Simulation summary

According to DFT (PBEsol), Co<sub>2</sub>RhNiP<sub>2</sub> (P-62m, no. 189) (under uniaxial strain of +2% in the [0001] direction) (remark: doubtful) has a density of electronic states g(E) within roughly 0.4 eV on either side of the Fermi level of 0.803 states/eV per atom and a DOS spin polarization near E<sub>F</sub> of -48.27 %.

At the DFT (PBEsol) level, ThAu (Cmcm, no. 63) shows a bulk modulus K of 102 GPa.

According to DFT (r2SCAN), RbNaSe (F-43m) has an enthalpy of formation of -1.15 eV/atom.

According to DFT (r2SCAN), VAlO<sub>3</sub> (R3c, no. 161) (moments aligned ferromagnetically) has a calculated energy gap of 0.46 eV.